{"compound": "Co(0001), with a full layer of H in fcc hollows versus amorphous SiO2 with 4.1 OH per nm²", "system": "initial uptake of HfCl4 after the inhibitor (dimethylamino)trimethylsilane (100 Pa; a layer with a one-molecule gap in each cell wherever it stays), precursor at 10 Pa", "method": "transition-state theory on optB88-vdW//r2SCAN+rVV10 (no better than guessing on published processes)", "remark": "r2SCAN+rVV10 missed its lab check on sticking probabilities; first steps on ideal surfaces, not a film's selectivity; one patch of a glass that a learned potential made; the limits are for a further step that takes 1 s or no time; the slab has a lower form; this approach missed its lab check on selectivity; uptake on H-covered Co may be too high; uptake on SiO2 may be too high", "lower limit of log10 of the uptake rate on H-covered Co over that on SiO2 (150 °C)": -22.7, "lower limit of log10 of the uptake rate on H-covered Co over that on SiO2 (250 °C)": -20.9, "upper limit of log10 of the uptake rate on H-covered Co over that on SiO2 (150 °C)": -10.8, "upper limit of log10 of the uptake rate on H-covered Co over that on SiO2 (250 °C)": -8.9}